First-principles data

ordered AlAs0.6Sb0.4 in Imm2 by r2SCAN meta-GGA → mean electron mass 0.33 m_e
NaLaHf2O6 in R3 by HSE12s → mean electron mass 1.26 m_e
BeZnS2 in P-4m2 by WC → mean electron mass 0.41 m_e
Ba2CN2BrI in Cm by SCAN → mean electron mass 0.46 m_e
Ag2B2Te3Se in C2 by DFT (PBEsol) → mean electron mass 0.22 m_e
Ga4Al3P4As3 in R3m by r²SCAN+rVV10+SOC → mean electron mass 0.39 m_e
PbZn4S4Te in R3m by HSE06 hybrid DFT → mean electron mass 0.77 m_e
antifluorite Li2O, uniaxial ε_[111] = +4.5%, ε_⊥ = 0 by r2SCAN meta-GGA → mean electron mass 0.53 m_e
ordered BeBr1.5I0.5 in Cm by TASK → mean electron mass 0.95 m_e
SrAgPO4 in Cmcm by r2SCAN meta-GGA → mean electron mass 0.43 m_e
InGaSeS in Pm by r2SCAN meta-GGA → mean electron mass 0.40 m_e
Mg5ZnTeS2Se3 in P1 by OFR2 → mean electron mass 0.22 m_e
ScBSe3 in R-3c by DFT-LDA → mean electron mass 0.69 m_e
rock-salt SrO in Fm-3m, at p = 4 GPa by DFT (PBEsol) → mean electron mass 0.49 m_e; vs lab value: SrO (Fm-3m) at ambient pressure: electron mass = 0.77 m_e (polaron, Hall mobility)
Zn4TaNbN6 in C2 by DFT (PBEsol) → mean electron mass 0.70 m_e
In4AlAs2P3 in Imm2 by DFT-LDA → mean electron mass 0.04 m_e